HSE06 hybrid DFT gives a N_C substituent at a C dangling-bond site with three Si back-bonds near the Al2O3/4H-SiC(0001) interface (in the 4H-SiC, 1.0 Å away from interface 2 with Al2O3, C face (000-1)) (remark: one site in one model; not checked against measurements) a passivation reaction energy (negative if exothermic) exchanging atoms with N2 molecules and graphite (Fermi level at mid-gap of 4H-SiC) of -3.07 eV.